Computed values

crystal & space group & system & functional & computed band gap energy at the crystal face [eV] \\
\hline
LaCuOSe (lanthanum copper oxyselenide) & P4/nmm & (102) surface plane, top layer CuO, then Se & r2SCAN meta-GGA & 1.57 \\
tetragonal barium metatitanate & - & (100) surface plane, top layer half a layer of TiO2, then BaO & r2SCAN meta-GGA & 2.23 \\
GaO6Sr2W & P21/c & (10-2) surface plane, top layer half a layer of Ga, then O & r2SCAN+U & 1.36 \\
mullite-type Al8B4O18 & - & (100) surface plane, top layer O (out of 3 O), then O (out of AlO5), half a layer of Al, O, AlO4 (out of AlO5), 2 O (out of 3 O) and B & r2SCAN meta-GGA & 3.60 \\